Calculated properties

[AM05] Hg2SeS in #115: volume = 28.1 Å³ per atom